Task: estimate the r2SCAN result for the β-NaFeO2-type magnesium silicon nitride(110) surface (outermost layer MgN, subsurface Mg).
Answer: filled surface-state position with respect to the VB maximum 1.01 eV, bulk CBM minus lowest unoccupied surface-state energy 1.53 eV and scalar surface stress ½ Tr f (positive if tensile) 1.1 N/m

Task: estimate the r2SCAN with HSE06 band edges result for a missing zirconium atom (VZr) in Ca<sub>2</sub>Zr<sub>3</sub>O<sub>8</sub> (C2/m, #12) (site 2a at 0 0 0).
Answer: PL band width W(300 K) for electron capture by the -3 state 0.71 eV

Task: estimate the r2SCAN result for a random alloy of Fe0.75Cu2.25Sn (P63/mmc).
Answer: volume 14 A^3/atom

Task: estimate the r2SCAN result for a neutral missing tantalum atom (VTa) in beta-ditantalum nitride (Ta-rich).
Answer: ΔE<sub>f</sub> without atomic relaxation 3.11 eV and ΔM<sub>net</sub> 0.0 Bohr magnetons